Calculations on Ge3C5 (Cm) with r²SCAN (remark: doubtful) yield a m$_{e}$* of 0.46 m₀.
With HISS, we obtain for Ga$_{3}$Mn$_{2}$ (P4/m) a N(E) within ~0.2 eV of E$_{F}$ of 0.329 states/eV per atom, a spin polarisation in the vicinity of the Fermi level of -22.69 % and a highest spin magnetic moment among all atomic sites of 4.057 μB.
With HSE06, we obtain for W substituting for Mo (next to 4 Mo and 4 Nb) in Nb7Mo5 (Cmmm) (1 in 10) a N(E) within ~0.4 eV of E$_{F}$ of 0.699 states/eV per atom.
Calculations on the (10$\bar{1}$0) surface of Ni$_{3}$HfGe$_{2}$ (P6$_{3}$/mmc) (7.0 Å film) with SevenNet-0 (machine-learned potential) yield a surface energy of 1.27 J/m^2.
Calculations on the (010) surface of Au$_{2}$TlRbI$_{4}$ (I222) (12.8 Å film) with r2SCAN+rVV10 yield a surface energy of 0.19 J/m^2.
With PBEsol, we obtain for the (110) surface of Pd$_{3}$FeTi$_{4}$ (P4/mmm) (10.0 Å film) a work function of 4.19 eV.
With r²SCAN, we obtain for a neutral Mo-site vacancy in MoNbSi (Pnma) (24-atom cell, from the pure elements) a defect formation enthalpy ΔH$_{f}$ of 1.43 eV.
With PBEsol, we obtain for Zr substituting for Nb in TiNbV4 (F-43m) (1 in 4) a N(E) within ~0.4 eV of E$_{F}$ of 1.640 states/eV per atom.
With HSE06, we obtain for a Nb atom occupying a Ta lattice site (site 2 of 3) in Ta$_{3}$Li$_{2}$N$_{5}$ (C2/m) (8.33% Nb) a N(E) within ~0.4 eV of E$_{F}$ of 0.088 states/eV per atom.
With rVV10, we obtain for a neutral Ca-site vacancy in portlandite CaH$_{2}$O$_{2}$ (45-atom cell) (remark: doubtful: the result may have an error that comes from the set-up or the analysis) a highest spin magnetic moment among all atomic sites of 0.089 μB.
With r²SCAN, we obtain for Ta2AgAl3 (P63/mmc) a mean atomic volume of 15.8 Å^3/atom.
Calculations on a Cd atom occupying a Li lattice site in MoLiRbO$_{4}$ (Cc) (1 in 4) with r²SCAN yield a substitution energy of 4.06 eV.
With sX-LDA, we obtain for Sn$_{2}$Tl$_{2}$Ca$_{2}$LiNa (P$\bar{4}$m2) (remark: doubtful: the gap is so narrow that the bands may be crossed or inverted) a theoretical band gap E$_{g}$ of 0.13 eV.
With PBEsol, we obtain for Cl substituting for S (next to 1 Sn and 2 Ti) in a sheet of Hf2Ti2SnS10 (1 in 30) a work function of 5.59 eV.
With HSEsol, we obtain for the (100) surface of Li4CuNCl2 (Immm) (7.2 Å film) a conduction band minimum below the vacuum level of 2.38 eV.
Calculations on La$_{5}$P$_{4}$S (I4/mmm) with SevenNet-0 (machine-learned potential) (remark: without LO-TO splitting) yield a top zone-centre optical mode of 237 cm^-1.
Calculations on a Ce atom occupying a La lattice site in Pd$_{7}$La (Fm$\bar{3}$m) (1 in 4) with PET-OMat-S (machine-learned potential) yield a substitution energy of -0.62 eV.
Calculations on the (11-20) surface of In3GaPSb3 (R3m) (4.4 Å film) with HISS yield a theoretical band gap E$_{g}$ of 1.98 eV.
With r²SCAN, we obtain for a neutral Al self-interstitial in AlZn$_{7}$Sr$_{2}$ (P$\bar{4}$m2) (30-atom cell, from the pure elements) a defect formation enthalpy ΔH$_{f}$ of 1.03 eV.
Calculations on the (100) surface of ordered In$_{0.4}$Al$_{0.6}$P (C2) (4.4 Å film) with HSE06 yield a theoretical band gap E$_{g}$ of 1.27 eV.
Calculations on the (110) surface of Mo$_{2}$W$_{3}$Nb (Imma) (8.1 Å film) with HISS yield a N(E) within ~0.2 eV of E$_{F}$ of 0.544 states/eV per atom.
With HISS, we obtain for the (11$\bar{2}$0) surface of ordered Rb$_{0.5}$K$_{2.5}$P (P3m1) (5.7 Å film) a theoretical minimum direct energy gap of 0.531 eV.
With r²SCAN, we obtain for Zn$_{6}$AgAu$_{8}$ (R$\bar{3}$) a lattice parameter along the a axis of 7.528 angstrom, a cell parameter along the c axis of 15.84 angstrom, a crystallographic density D$_{x}$ of 13.30 g/cm³, a nearest-neighbor distance averaged over all atoms of 2.613 angstrom and a closest atom–atom distance of 2.594 angstrom.
Calculations on the (101) surface of HfO$_{2}$ (P4$_{2}$/nmc) (11.7 Å film) with r²SCAN yield an E$_{vac}$ − E$_{VBM}$ of 7.05 eV.
With PBEsol, we obtain for ordered Sn$_{0.25}$Si$_{0.75}$Se$_{2}$ (C2) a mean atomic volume of 26.9 Å^3/atom.
With r²SCAN, we obtain for neutral antisite S on the Sn sublattice in SnCdS$_{2}$ (P4/mmm) (32-atom cell, from the pure elements) (remark: doubtful: it includes the strain energy of another functional's geometry) a defect formation enthalpy ΔH$_{f}$ of 2.07 eV.
Calculations on the (100) surface of HfCa$_{2}$O$_{4}$ (Pbam) (5.7 Å film) with vdW-DF-C09 yield an E$_{vac}$ − E$_{VBM}$ of 4.92 eV.
With PBEsol, we obtain for the (11$\bar{2}$0) surface of AlMn$_{4}$C$_{2}$As (P$\bar{6}$m2) (4.4 Å film) a work function of 4.61 eV.
Calculations on the (100) surface of Sn$_{2}$Al$_{2}$La$_{3}$ (Immm) (11.0 Å film) with PBEsol yield a work function of 3.60 eV.
Calculations on a Bi atom occupying a Ga lattice site in rock-salt GaTe (1 in 27) with r²SCAN (remark: doubtful) yield a N(E) within ~0.4 eV of E$_{F}$ of 0.465 states/eV per atom.
Calculations on a neutral Sb-site vacancy (site 5 of 6) in a sheet of Sb$_{6}$S$_{4}$Te$_{5}$ (30-atom cell, from the pure elements) with PBEsol yield a defect formation enthalpy ΔH$_{f}$ of 1.58 eV.
Calculations on a Fe atom occupying a W lattice site (4-fold site) in W$_{3}$La$_{2}$O$_{12}$ (C2/c) (1 in 6) with HSE06 yield a lattice parameter along the a axis of 7.953 angstrom, a b of 11.95 angstrom, a cell parameter along the c axis of 11.47 angstrom, an average nearest-neighbor distance at the 4-coordinate dopant site of 1.629 angstrom and a ΔV$_{atom}$/V$_{atom}$ of -1.010 %.